Li5NBr2 (space group Immm, No. 71), (001) biaxial strain, ε = +3%
functional: DD-RSH-CAM
calculated direct gap E_g,dir: 4.347 eV